amorphous WO3 with 4.1 OH/nm² (model of the native oxide on W), reaction O-H* + Ru(EtCp)(NC4H4) → O-Ru(EtCp)* + pyrrole (Ru(EtCp)(NC4H4) = (ethylcyclopentadienyl)(pyrrolyl)ruthenium), 1.46 nm² supercell by HSE06-D3(BJ)//r2SCAN+rVV10 (remark: not checked against measurements; one patch of a glass that a learned potential made) → reaction energy from the separated reactants to the adsorbed products -1.18 eV, overall reaction energy, separated reactants to separated products -0.34 eV, reaction energy for desorption of the gaseous product 0.84 eV